Formula  Functional  Remark  Total thermal conductivity (600 K) [W/(m K)]
titanium-nitrogen glass (69 at.% Ti and 31 at.% N)  DFT-r2SCAN  a learned potential made the glass; some cells are partly ordered; this method failed its lab check  7.60
non-crystalline tantalum-molybdenum-nickel (76 at.% Ta, 19 at.% Mo and 5 at.% Ni)  DFT-r2SCAN  a learned potential made the glass; some cells are partly ordered; this method failed its lab check  11.1